DFT results

trigonal Zn$_{2}$Hg$_{2}$LaCs (P$\bar{3}$m1) by r2SCAN → net magnetization 0.00 μB per atom
orthorhombic Mg$_{2}$OsC$_{6}$N$_{6}$ (Immm) by r2SCAN+rVV10 → net magnetization 0.00 μB per atom
tetragonal GaHf$_{2}$SbPo$_{2}$ (P$\bar{4}$m2) by r2SCAN+rVV10 → net magnetization 0.00 μB per atom
tetragonal AuCaI (P4/nmm) by optB86b-vdW → net magnetization 0.00 μB per atom
MgPoF6 (R-3) by r2SCAN → net magnetization 0.00 μB per atom
hexagonal MoTe$_{2}$ by vdW-DF-cx → net magnetization 0.00 μB per atom
rhombohedral AlLaH$_{6}$ (R$\bar{3}$m) by r2SCAN → net magnetization 0.00 μB per atom
rhombohedral Be$_{2}$Ni$_{2}$CoSi$_{2}$ (R$\bar{3}$m) by PBEsol → net magnetization 0.00 μB per atom
cubic Hg$_{4}$Pd (Im$\bar{3}$m) by r2SCAN → net magnetization 0.00 μB per atom
orthorhombic Ba$_{3}$Li$_{4}$Sb$_{4}$ (Immm) by r2SCAN → net magnetization 0.00 μB per atom
tetragonal TlPd$_{2}$Li$_{3}$ (P4/mmm) by PBE → net magnetization 0.00 μB per atom
orthorhombic TaBiO$_{4}$ (Pnna) by r2SCAN → net magnetization 0.00 μB per atom
hexagonal AlSrLi (P$\bar{6}$m2) by PBE → net magnetization 0.00 μB per atom
NaTlCl4 (I-42m) by r2SCAN+rVV10 → net magnetization 0.00 μB per atom
tetragonal Ba$_{4}$GeNI (I4mm) by r2SCAN → net magnetization 0.00 μB per atom
CaHg2O2 (C2/m) by r2SCAN+rVV10 → net magnetization 0.00 μB per atom
hexagonal LiI (P6$_{3}$mc) by r2SCAN → net magnetization 0.00 μB per atom
SrCo2PtO6 (C2/m) by r2SCAN → net magnetization 0.00 μB per atom
Cs2TeSe2S2 (C2/m) by r2SCAN+rVV10 → net magnetization 0.00 μB per atom
trigonal Sn$_{2}$TiHf$_{3}$B$_{4}$ (P3m1) by PBEsol → net magnetization 0.00 μB per atom
rhombohedral PtCuTe$_{3}$ (R3m) by optB86b-vdW → net magnetization 0.00 μB per atom
orthorhombic CdAgAcSe$_{3}$ (Cmcm) by r2SCAN → net magnetization 0.00 μB per atom
tetragonal Cu$_{2}$BaSe$_{2}$ (I4/mmm) by r2SCAN → net magnetization 0.00 μB per atom
KBeB3N4 (P-6m2) by r2SCAN → net magnetization 0.00 μB per atom
cubic ReSeS (F$\bar{4}$3m) by r2SCAN+rVV10 → net magnetization 0.00 μB per atom
rhombohedral Mg$_{3}$N$_{2}$ (R$\bar{3}$c) by r2SCAN → net magnetization 0.00 μB per atom
hexagonal Al$_{3}$Zn$_{3}$Pt$_{4}$Ca$_{2}$ (P6/mmm) by r2SCAN+rVV10 → net magnetization 0.00 μB per atom
rhombohedral InLuS$_{2}$ (R$\bar{3}$m) by r2SCAN+rVV10 → net magnetization 0.00 μB per atom
monoclinic Hg$_{2}$Li$_{2}$GeSe$_{5}$ (C2) by r2SCAN → net magnetization 0.00 μB per atom
β-TiAl$_{2}$O$_{5}$ by r2SCAN+rVV10 → net magnetization 0.00 μB per atom
trigonal Be$_{2}$ZrP$_{2}$ (P$\bar{3}$m1) by r2SCAN → net magnetization 0.00 μB per atom
rhombohedral Ti$_{2}$MgO$_{2}$ (R$\bar{3}$m) by r2SCAN → net magnetization 0.00 μB per atom